LDA gives Al2PSb(11-20) surface [R3m] (film thickness 8.2 Å) an EA of 4.5 eV.

HSE gives RbK2Nb3O9 [P3m1] a computed energy gap of 4.0 eV.